Computed values

HSE06 with spin-orbit coupling where it matters, over all directions gives CuGaSiP$_{2}$S (P3$_{1}$) an effective mass of electrons of 0.40 m0.

r²SCAN predicts that monoclinic molybdenum dioxide (P2$_{1}$/c) has a mass density of 6.46 g/cc, an energy relative to the most stable decomposition products of -106 meV per atom, a crystal binding energy relative to isolated atoms of 5.87 eV atom⁻¹ and a D(E$_{F}$) of 0.16 per eV per atom. In the lab, MoO2 (P21/c) shows a density of 6.47 g/cm³ (given as specific gravity) and a cohesive energy of 6.03 eV per atom (atomization enthalpy at 298 K, from measured heats, thermochemical cycle).

r2SCAN+U gives Zn$_{7}$NiO$_{8}$ (R3m) a computed band gap of 0.86 eV.

HSE06 gives RhIr$_{2}$ (Immm) a magnetization M of 0.00 Bohr magnetons per atom.

r²SCAN gives the (10-17) surface of SrCdSn2O6 (R3) a surface energy σ of 0.95 J m-2.

r2SCAN+rVV10 gives Zr$_{2}$TiS$_{3}$Br$_{3}$ (Pmmn) a magnetization M of 0.00 Bohr magnetons per atom.

r²SCAN gives BaAg$_{4}$Al$_{4}$(210) surface (I422) a surface energy σ of 0.94 J m-2.

r²SCAN gives BaCa$_{2}$Sn$_{3}$Te$_{3}$O$_{18}$ (P312) a mass density of 5.38 g/cc, an energy relative to the most stable decomposition products of 0 meV per atom and a crystal binding energy relative to isolated atoms of 4.68 eV atom⁻¹.